Simulation summary

With rev-vdW-DF2//r²SCAN+rVV10, we obtain for the reaction [C6H5N]H* + MoCl5 → [C6H5N]MoCl4* + HCl at a full inhibitor layer of aniline (bound by aniline + OH* → C6H6N* + H2O; 3.6 per nm²) on OH-terminated wz-CoO(0001), 5.7 bridge-bonded OH per nm², a model for cobalt's native oxide (slab cell with a surface area of 1.40 nm²) (remark: not checked against measurements; from a constrained structure, not a true saddle; its electronic state is in doubt; this method nearly closes the oxide's gap) a transition-state level, with the zero of energy at the separated reactants of -0.85 eV.
Calculations on oxygen-vacancy–nitrogen complex near the interface of an amorphous HfO<sub>2</sub> film on amorphous In<sub>3</sub>GaZn<sub>2</sub>O<sub>8</sub> (0.0 Å from interface 2 on the amorphous HfO<sub>2</sub> side) with HSE06 (remark: one site in one model; this method missed its lab check) yield an isotropic part of the 14N hyperfine tensor at the atom with the largest spin, charge state +2 of 31.2 MHz.
With rev-vdW-DF2, we obtain for SiH<sub>2</sub>CH<sub>3</sub>* dissociation to SiHCH<sub>3</sub>* + H* on the NiSi(111) surface exposing both Ni and Si (remark: this method missed its lab check) an E<sub>a</sub> from the adsorbed reactant of 0.40 eV.
With r²SCAN on r²SCAN+rVV10 geometries, we obtain for an O vacancy at the 180° domain wall on (110) in polar orthorhombic (Pca2₁) Hf<sub>0.5</sub>Zr<sub>0.5</sub>O<sub>2</sub> (with the tetragonal pattern reversed and the polar layers in register, cations ordered in planes that alternate along c, charge 0, defect at (0.25, 0.75, 0.25) of the non-polar parent's cell, 3-fold O site, one defect per 74 Å² of wall) (remark: not checked against measurements) a domain-wall binding energy of the defect (positive = bound) of 0.302 eV and an absolute value of the defect energy difference between the two domains of 0.002 eV.
With r2SCAN, we obtain for the V<sub>O</sub>-Al<sub>Si</sub> complex in quartz (silica) (space group P3<sub>2</sub>21) (in the q = +1 charge state) (remark: such values missed their lab check; an unsure alignment) a Si 2p XPS binding energy shift from the pristine host (initial-state approximation, one atom 3.3 Å away from the defect center) of 0.79 eV, an O 1s XPS binding energy shift from the pristine host (initial-state approximation, one atom 3.6 Å away from the defect center) of -0.05 eV, a Si 2p XPS binding energy shift from the pristine host (initial-state approximation, one atom 3.8 Å away from the defect center) of 0.94 eV, an O 1s XPS binding energy shift from the pristine host (initial-state approximation, one atom 4.1 Å away from the defect center) of 3.42 eV, a Si 2p XPS binding energy shift from the pristine host (initial-state approximation, one atom 4.2 Å away from the defect center) of 0.26 eV and an O 1s XPS binding energy shift from the pristine host (initial-state approximation, one atom 4.8 Å away from the defect center) of 1.16 eV.
Calculations on the reaction 1/2 H2(g) → H(surface) on initially bare Ge(100), with buckled dimers (p(2×2)), after adsorbing 12.5 H per nm² (1.28 nm² cell) with RPBE//r²SCAN+rVV10 (remark: r2SCAN+rVV10 missed its lab check on metals; a rebuilt layer, which a real surface needn't reach) yield an average ΔE of reaction over the coverage range from zero to the present coverage of -0.09 eV and an average reaction energy from 9.4 per nm² to this coverage of 0.26 eV.
With r²SCAN+rVV10 on rescaled rev-vdW-DF2 geometries, we obtain for Al in place of one Pd atom 3.9 Å below the Pd(100) surface (remark: the same calculation in rev-vdW-DF2 missed its lab check on pure metals) an E<sub>f</sub>(Al_Pd) with respect to solid Al and Pd of -2.91 eV.
With r²SCAN on HSE06 geometries, we obtain for the V<sub>Zn</sub>-Sn<sub>Zn</sub> complex in ZnO (zinc oxide) (charge +2, spin 1, about Cs symmetry, nucleus: O with 4 Zn at 1.95 to 1.99 Å, 3.0 Å from the atom with the most spin, mean of 2 alike) a ¹⁷O C<sub>Q</sub> of -0.77 MHz and a net spin within the atom's Voronoi cell of 0.056 electrons.
Calculations on an O atom (bonded to 2 In and 2 Zn; 2.96 Å from the defect) at interstitial H (charge +1; as a hydroxyl; nearest metals Zn at 2.4 Å, Zn at 2.5 Å, Zn at 2.6 Å, Ga at 2.6 Å and In at 2.6 Å) in InGaZnO<sub>4</sub> (amorphous, quench rate = 270 K/ps) with LAK on r²SCAN geometries (remark: such values missed their lab check; a learned potential made the glass) yield a ¹⁷O NMR quadrupolar coupling parameter C_Q of -2.05 MHz.
With transition-state theory on rev-vdW-DF2//r²SCAN+rVV10, we obtain for tricarbonyl(trimethylenemethane)ruthenium adsorbed on a full inhibitor layer of butanethiol (bound by BuSH → C4H9S* + ½ H2; 5.6 per nm²), less one molecule per cell, on clean (100)-oriented TiN surface (in-plane cell area 1.78 nm², pressure of the gas 10 Pa) (remark: not checked against measurements; the reference layer relaxed to a lower form; with estimated vibrations) a lg θ<sub>eq</sub> for molecular adsorption at 250 °C, with no reactions considered of -10.8.
With r²SCAN-D4//ωB97X-D3(BJ), we obtain for Cl atom loss from gaseous TaCl<sub>2</sub>Br<sub>3</sub> to form TaClBr<sub>3</sub> (remark: not checked against measurements) a ΔE<sub>diss</sub>(0 K) of 3.69 eV.
Calculations on an O atom (bonded to 4 In; 2.87 Å from the defect) at an O vacancy holding one H (charge +1; as H on metal; the missing O was bonded to 2 In and 1 Zn; nearest metals In at 2.0 Å, Zn at 2.1 Å, In at 2.1 Å, Ga at 3.5 Å and In at 3.5 Å) in amorphous In-Ga-Zn-O (In:Ga:Zn = 4:2:3) with r2SCAN (remark: not checked against measurements; a learned potential made the glass; without the cell's charged background, about 0.2 eV higher per unit of positive charge; with the core hole its sign may differ) yield an initial-state O 1s binding energy relative to the average for oxygen in the defect-free film of 0.56 eV and an O 1s binding energy shift in the initial-state approximation, relative to the same atom without the defect of 0.12 eV.
With r²SCAN+rVV10, we obtain for the etch step HF(g) → F (on 1 W) + H (on 1 O) (HF splitting its H-F bond, starting over W and O) on bare (001) surface of monoclinic WO<sub>3</sub> (A = 1.08 nm² per surface cell) (remark: not checked against measurements) a reactant adsorption energy before reaction (negative means binding) of -0.86 eV and a product energy with respect to the separated reactants of -0.56 eV.
Calculations on the reaction Si-H* + Hf(OMe)4 → Si-Hf(OMe)3* + MeOH (ligand exchange on a hydrogen-ended surface) on Si(100)-(2×1) with H-Si-Si-H surface dimers (lateral cell area of 1.18 nm²) with r²SCAN+rVV10 yield a d(H–O) at the TS (bond formed) of 1.22 Å, a d(Hf–Si) at the TS (bond formed) of 3.17 Å, a R(Si-H) in the transition-state geometry, bond broken of 1.84 Å, a R(Hf-O) in the transition-state geometry, bond broken of 2.11 Å and a lower bound on the imaginary mode frequency at the first-order saddle point of 946 1/cm.
Calculations on an extra K atom in amorphous MgAl2O4 (charge +1, mean over cells) with HSE06 on r²SCAN geometries (remark: not checked against measurements; a learned potential made the glass; a lower path may be missing) yield a migration barrier over 10 Å from the lowest-energy site of 3.56 eV.
Calculations on the surface reaction CH<sub>3</sub>CH<sub>2</sub>CH<sub>3</sub>* → CH<sub>3</sub>CHCH<sub>3</sub>* + H* on the Al-terminated γ-TiAl(110) surface with rev-vdW-DF2 (remark: not checked against measurements) yield a ΔE<sub>rxn</sub> (species adsorbed separately) of 0.20 eV.
With optB88-vdW//rev-vdW-DF2, we obtain for the reaction Ru(EtCp)* → Ru(cyclo[C(CHCH3)CHCHCHCH])* + H* on Ru(10-11) (remark: the same calculation in rev-vdW-DF2 missed its lab check) an E<sub>a</sub> from the adsorbed reactant of 0.69 eV.
With r2SCAN, we obtain for w-AlN:(Ca,O) with Ca substituting 2.08% of cations and O substituting 2.08% of anions (fully relaxed Al<sub>47</sub>CaN<sub>47</sub>O supercell, one special quasi-random structure) (remark: the same calculation in r2SCAN+rVV10 missed its lab check) a basal-plane high-frequency permittivity ε<sub>∞</sub>,11, 3 ∥ c of 4.18 and an optical dielectric constant along the c-axis of 4.37.
Calculations on an O dangling bond (backed by one Si) near the interface of SiO2 on Si0.75Ge0.25(001) strained to Si (5.3 Å into the amorphous SiO2 from interface 1, total charge 0, reaction: O-H + H′2 → O-H′ + HH′) with r²SCAN + transition-state theory with a kT/h prefactor (remark: one path at one site in one model; the reactants have a lower arrangement; the same calculation in HSE06 missed its lab check) yield a log₁₀ of the forward reaction rate (s⁻¹) including zero-point energy at 125 °C of -20.9 and a log₁₀ of the forward reaction rate (s⁻¹) including zero-point energy at 400 °C of -6.9.
With PBEsol, we obtain for P<sub>i</sub> in MgO (magnesium oxide) (in the lowest-lying minimum on its diffusion path) (remark: a rival form or path lies close; not checked against measurements) a relaxation volume for q = +3, E<sub>F</sub> at the VBM of 32.0 Å^3 and a relaxation volume at charge +3, Fermi level at the bottom of the conduction band of 61.3 Å^3.
Calculations on the gas-phase dissociative electron attachment e⁻ + B(iPr)Cl2 → B(iPr)Cl + Cl⁻ with ωB97M-V//ωB97X-D3(BJ) (remark: not checked against measurements) yield a thermodynamic threshold (T = 0 K) of 1.72 eV.
Calculations on the ligand transfer F* + BCl3 → Cl* + BFCl2, which hands Cl to a top Zn atom (originally bonded to 5 F) on ZnF2(110) (1.65 nm² cell) with RPBE//r²SCAN+rVV10 (remark: r2SCAN+rVV10 missed its lab check on barriers; no saddle was found) yield an activation energy E<sub>a</sub>, referenced to the adsorbed state of -0.62 eV and an overall barrier including desorption (largest rise from any state to a later one) of 0.00 eV.
With ωB97M-V/SMD//B3LYP-D4 with no outer waters, we obtain for aqueous [Sr(C2O4)(H2O)6] (square antiprismatic, singlet, ligand bound by 2 carboxyl O; ligand, in any protonation state: oxalate) an IAO charge on Sr of 1.77 e, an intrinsic atomic orbital charge on the oxalate ligand of -1.92 e, a mean IAO partial charge on the H₂O ligands of 0.02 e and a charge of the most positive hydrogen atom in the intrinsic atomic orbital basis of 0.422 e.
Calculations on Cd<sub>Al</sub> in ordered Ga<sub>0.125</sub>Al<sub>0.875</sub>N (space group Cm) (ordered alloy, Wyckoff position 2a, coordinated by 4 N at an average distance of 1.90 Å) with HSE06 (remark: a lower state may be missing; the host's gap may be too narrow; not checked against measurements) yield a (+/0) charge transition level above the VBM of 0.23 eV, a (+/0) charge transition level below the CBM of 5.00 eV, a (0/-) charge transition level above the VBM of 0.93 eV and a (0/-) charge transition level below the CBM of 4.30 eV.